Ag [Fm-3m] by PBEsol -> average DOS within approximately ±0.2 eV of the Fermi level 0.263 states/eV per atom, average band velocity magnitude at EF 14.18 10⁵ m/s, Voigt–Reuss–Hill shear modulus 34.90 GPa, E_VRH 95.41 GPa, C11 144.3 GPa, C12 107.2 GPa [experimental value: shear modulus = 30.3 GPa (293 K, isotropic aggregate), Young's modulus = 78 GPa, C11 = 124 GPa (fcc, 298 K), C12 = 93.4 GPa (A1, single crystal, 298 K, adiabatic)]
GeSi5 [Imm2], at 6 GPa by LDA -> lowest zone-centre optic mode frequency (negative when imaginary) 109.3 1/cm
Co2FeMn [P4mm, No. 99], under uniaxial strain of -0.5% in the [100] direction by WC (remark: doubtful) -> volume per atom 10.4 Å³ per atom
ordered In0.75Ga0.25Sb [Cm, No. 8] by vdW-DF-cx (remark: doubtful: it includes the strain energy of another functional's geometry) -> ΔHf -0.06 eV atom⁻¹
C4HfNbTa2 [R3m, No. 160] by LAK -> computed energy gap 0.00 eV
ordered Pt2Ge0.5Si0.5 [C2/m, No. 12] by PBE -> volume per atom 16.1 Å³ per atom
AuCu3Sn4 [C2] by r2SCAN -> shortest bond length from Au to its first coordination sphere 2.620 angstrom, largest Au–ligand distance in the first coordination shell 2.818 angstrom
LiMnSeTe [Cm, No. 8], under uniaxial strain of -3% in the [100] direction by PBEsol (remark: doubtful) -> strain energy per atom 2.843 meV/atom
Si2Ta [P6/mmm, No. 191] by PBEsol -> ΔHf -0.08 eV atom⁻¹ [experimental value: Si2Ta (P6222): formation enthalpy = -116.8 kJ/mol, or -0.4035 eV/atom]
F3Hf2N3Pb2 [Pmmm, No. 47], under 16 GPa pressure by PBE -> volume per atom 13.7 Å³ per atom
Eu6FeNiTl [Immm] by PBE+U -> volume per atom 33.0 Å³ per atom
Cd2Se2SnTe [P3m1, No. 156], under 6 GPa pressure by r2SCAN -> average DOS within approximately ±0.2 eV of the Fermi level 0.130 states/eV per atom
C2CaCdO6 [R-3, No. 148], biaxial ε∥ = +1%, (10-10) plane by PBEsol -> volume per atom 12.0 Å³ per atom
C6CaLaNi2 [Fm-3m, No. 225], lattice fixed to that of CaLaNi2O6 by PBEsol -> average DOS within approximately ±0.2 eV of the Fermi level 0.918 states/eV per atom, maximum atom-resolved spin moment 0.000 μB
ordered Ta0.25Nb0.75N [P3m1, No. 156], under 9 GPa pressure by LDA -> volume per atom 10.2 Å³ per atom
Cu3Au-type Cu3Pt by WC (remark: doubtful) -> average band velocity magnitude at EF 5.214 10⁵ m/s